BC2N [P2221], -1.6% biaxial strain in the (010) plane by DFT-PBEsol → lowest optical phonon at the zone centre (negative if imaginary) 693.3 cm⁻¹, mean electronic relative permittivity 5.630